At the DSH level, AsSeCl in P3m1, no. 156 (2 GPa) shows a calculated min. direct gap of 1.692 eV.